free-standing TiO2 in the rutile structure (P42/mnm, (101) slab, thickness = 6 cation layers) (2×1 cell, with 1 × (O replaced by 2 F) on each face per 50 Å² cell) was studied in r2SCAN+rVV10 (remark: the same calculation in HSE06 missed its lab check; the k-mesh can miss a band edge), where its mean bulk-based ionization potential (IP) of the top and bottom surfaces equals 7.65 eV.
a free-standing α-Ga2O3(10-10) thin film (corundum, R-3c, 6 cation layers) (indexed on a 5.0 × 5.0 × 13.4 Å cell, bare) was studied in r2SCAN+rVV10 (remark: not checked against measurements; the k-mesh can miss a band edge), where its mean IE of the two faces equals 7.31 eV, its electron affinity referenced to the mean vacuum level of the two surfaces equals 4.66 eV and its theoretical VBM–CBM gap (counting any surface states) equals 2.65 eV.
a free-standing (010) film of 6 cation layers cut from monoclinic (P21/c) ZrO2 (in-plane lattice relaxed, with areas as cut, bare) was studied in one-shot HSE06 on r2SCAN+rVV10 orbitals and geometries (remark: not checked against measurements; the k-mesh can miss a band edge), where its mean IE of the two faces equals 8.95 eV, its electron affinity referenced to the mean vacuum level of the two surfaces equals 3.70 eV and its theoretical VBM–CBM gap (counting any surface states) equals 5.25 eV.
a free-standing (001) slab of tetragonal (P42/nmc) HfO2 with 6 cation layers (indexed on a 3.6 × 3.6 × 5.2 Å cell, 2×1 cell, bare) was studied in r2SCAN+rVV10 (remark: not checked against measurements; it may have no barrier to the lower form; only metastable; the k-mesh can miss a band edge), where its mean IE of the two faces equals 7.68 eV, its electron affinity referenced to the mean vacuum level of the two surfaces equals 3.38 eV and its theoretical VBM–CBM gap (counting any surface states) equals 4.31 eV.
Within r2SCAN+rVV10, an isolated AlN(110) slab of 7 cation planes built from the B1 (Fm-3m) phase (bare) (remark: not checked against measurements; the k-mesh can miss a band edge) is found to have a mean IE of the two faces of 4.74 eV, an electron affinity referenced to the mean vacuum level of the two surfaces of 3.24 eV and a theoretical VBM–CBM gap (counting any surface states) of 1.50 eV.
a Pca2_1 Hf0.5Zr0.5O2 (010) slab in vacuum (6 cation layers) (polar axis c, Hf and Zr in alternate planes, with 2 H2O taken up on each face per 27 Å² cell) was studied in one-shot HSE06 on r2SCAN+rVV10 orbitals and geometries (remark: not checked against measurements; sensitive to the arrangement of H; the k-mesh can miss a band edge), where its mean IE of the two faces equals 7.83 eV, its electron affinity referenced to the mean vacuum level of the two surfaces equals 1.96 eV and its theoretical VBM–CBM gap (counting any surface states) equals 5.87 eV.
Within r2SCAN+rVV10, free-standing SnO2 in the rutile structure (P42/mnm, (110) slab, thickness = 4 cation layers) (at -2% biaxial strain, bare) (remark: the same calculation in HSE06 missed its lab check; the k-mesh can miss a band edge) is found to have a mean bulk-based ionization potential (IP) of the top and bottom surfaces of 8.66 eV.
the 8-cation-layer CeO2(110) slab (fluorite, Fm-3m) in vacuum (with 2 × (O replaced by NH) on each face per 42 Å² cell) was studied in r2SCAN+rVV10 (remark: the same calculation in HSE06 missed its lab check; sensitive to the arrangement of H; the k-mesh can miss a band edge), where its mean bulk-based ionization potential (IP) of the top and bottom surfaces equals 5.51 eV.
Within one-shot HSE06 on r2SCAN+rVV10 orbitals and geometries, a Pca2_1 ZrO2 (100) slab in vacuum (6 cation layers) (polar axis c, 1×2 cell, bare, doped with 2 Al for Zr and 1 O vacancy per 51 Å² cell, dopants in the middle layers) (remark: not checked against measurements; includes the doped film's leaving its phase; the k-mesh can miss a band edge) is found to have an ionisation energy on the higher-vacuum-level side of 8.36 eV, an ionisation energy I measured to the lower of the slab's two vacuum levels of 8.12 eV, an electron affinity χ on the side with the higher vacuum level of 3.30 eV, a depth of the conduction band minimum below the lower of the two surface vacuum levels of 3.06 eV and a theoretical VBM–CBM gap (counting any surface states) of 5.06 eV.